- WMo3S2Se6 (Pmm2), Fe-on-Mo substitution (site 2 of 3), substitution level 1/6: TASK cell spin magnetic moment 2.061 μB, maximum local spin moment 2.996 μB
- Mo3S4 (R-3), In-on-Mo substitution, substitution level 1/12: hybrid DFT (HSE06) (remark: doubtful: it includes the strain energy of another functional's geometry) substitution energy 2.35 eV
- Ga3Al5As7Sb (Cm), neutral As vacancy (site 6 of 7), 32-atom cell, from the pure elements: DFT (PBEsol) defect formation enthalpy ΔHf 3.43 eV
- sodium hexafluorozirconate(IV) (Na2ZrF6) (P-31m), neutral Zr interstitial, 27-atom host supercell: DFT (r2SCAN) (remark: doubtful) maximum local spin moment 0.576 μB
- Sc3GaAlN5 (010) surface (Imm2), slab thickness = 6.6 Å: r2SCAN+D3(BJ)-ATM surface energy per unit area 1.39 J/m^2
- Ag2PbMnCl6 (11-20) surface (R-3), slab thickness = 13.3 Å: DFT (r2SCAN) surface energy per unit area 0.22 J/m^2
- Fr8Pd4SbAs3 (Imm2): DFT (r2SCAN) density 6.654 g/cm³, average distance from each atom to its closest neighbor 3.041 angstrom, lattice parameter along the a axis 11.62 angstrom, lattice parameter b 14.33 angstrom, length of lattice vector c 7.663 angstrom, As–neighbour distance averaged over the 2 closest atoms 2.381 angstrom
- CrPd3Pt (Cm): DFT (PBEsol) bulk modulus B 199 GPa